{"formula": "ordered Cd0.25Hg0.5Zn0.25S", "sg": "Fmm2", "xc": "MN15", "calculated band gap [eV]": 2.7}